## CePdP (space group P63/mmc), (11-20) slab, 6.2 Å film
DFT (PBEsol) results
E_vac − EF: 3.5 eV